ScIn2AlO6 (scandium indium aluminum oxide) in #146 | r2SCAN (remark: signs depend on the cell's orientation) | piezoelectric strain coefficient (d11): 0.2 pC/N | piezoelectric strain coefficient (d14): -1.0 pC/N | piezoelectric strain coefficient (d15): -3.2 pC/N | piezoelectric strain coefficient (d22): -0.2 pC/N | piezoelectric strain coefficient (d31): 0.7 pC/N | piezoelectric strain coefficient (d33): -6.4 pC/N
Ni-In compound Ni2In3 in #164, at T = 600 K | r2SCAN (remark: metallic, and in good metals electrons carry most of the heat; by r2SCAN, their part is 100 W/(m K) at 300 K; the lattice part leaves out scattering by electrons, so may be too high) | lattice thermal conductivity: 1.7 W/(m K) | isotopically pure lattice thermal conductivity: 1.7 W/(m K) | lattice thermal conductivity in 100 nm grains: 1.4 W/(m K) | lattice thermal diffusivity: 0.72 mm²/s | isochoric heat capacity: 2.33 MJ/(m³ K) | heat capacity weighted anharmonic linewidth percent of frequency: 5.8
Mg4Se3S in #31, mobile holes (h⁺) | r2SCAN with spin–orbit coupling | Seebeck coefficient at 900 K (doping 1e+18 per cm³): 748 μV/K | Seebeck coefficient at 900 K (doping 1e+19 per cm³): 550 μV/K | Seebeck coefficient at 900 K (doping 1e+20 per cm³): 353 μV/K | Seebeck coefficient at 900 K (doping 1e+21 per cm³): 170 μV/K
Cu2MgSiS4 in Pmn21, electrons | HSE06 with spin–orbit coupling | Seebeck coefficient at 600 K (doping 1e+18 per cm³): -471 μV/K | Seebeck coefficient at 600 K (doping 1e+19 per cm³): -286 μV/K | Seebeck coefficient at 600 K (doping 1e+20 per cm³): -172 μV/K | Seebeck coefficient at 600 K (doping 1e+21 per cm³): -92 μV/K
Gd3AlO6 (gadolinium aluminum oxide) in #36, at T = 600 K | r2SCAN | frequency below which heat is carried in 100 nm grains (50%): 60 cm-1 | frequency below which heat is carried in 100 nm grains (90%): 328 cm-1
Sn3GeO5 in P21, electrons | HSE06 with spin–orbit coupling | Seebeck coefficient at 300 K (doping 1e+18 per cm³): -521 μV/K | Seebeck coefficient at 300 K (doping 1e+19 per cm³): -326 μV/K | Seebeck coefficient at 300 K (doping 1e+20 per cm³): -150 μV/K | Seebeck coefficient at 300 K (doping 1e+21 per cm³): -49 μV/K
aluminium monoxycarbide in #166 | r2SCAN | rms displacement along one axis at 0 K (Al): 0.044 Å | rms displacement along one axis at 0 K (C): 0.050 Å | rms displacement along one axis at 0 K (O): 0.052 Å
Cu3VTe2S2 in #35, at T = 600 K | r2SCAN | cubic forces at classical thermal displacements percent of harmonic: 28 | four phonon percent of heat carrying phonons scattering: 21 | tunnelling percent of conductivity: 2
Zr5Te4 (zirconium telluride) in #87 | r2SCAN | thermal pressure at 300 K (a): 2.2 MPa/K | thermal pressure at 300 K (b): 2.2 MPa/K | thermal pressure at 300 K (c): 2.5 MPa/K
ScIr3Si7 (scandium iridium silicide) in #167 | r2SCAN | rms displacement along one axis at 298 K (Sc): 0.087 Å | rms displacement along one axis at 298 K (Ir): 0.049 Å | rms displacement along one axis at 298 K (Si): 0.067 Å
Y2GeSe4 in Fd-3m | r2SCAN+rVV10 | vibrational free energy (50 K): 23 meV/atom | vibrational free energy (100 K): 17 meV/atom | vibrational free energy (200 K): -7 meV/atom | vibrational free energy (298 K): -43 meV/atom | vibrational free energy (600 K): -198 meV/atom | vibrational free energy (1000 K): -463 meV/atom
Ba2FeNbO6 in Fm-3m | r2SCAN+U | rms displacement along one axis at 298 K (Ba): 0.072 Å | rms displacement along one axis at 298 K (Fe): 0.067 Å | rms displacement along one axis at 298 K (Nb): 0.054 Å | rms displacement along one axis at 298 K (O): 0.080 Å